| Compound | Space group | Functional | N_5d(E$_{F}$) of La in states/(eV·La atom) | N_4f(E$_{F}$) of La in states/(eV·La atom) | N_5d(E$_{F}$) of Ir in states/(eV·Ir atom) | N_5s(E$_{F}$) of Sn in states/(eV·Sn atom) | N_5p(E$_{F}$) of Sn in states/(eV·Sn atom) | N_4s(E$_{F}$) of As in states/(eV·As atom) |
|---|---|---|---|---|---|---|---|---|
| LaIr2SnAs | P4/nmm | r2SCAN meta-GGA | 0.45 | 0.060 | 0.26 | 0.024 | 0.24 | 0.014 |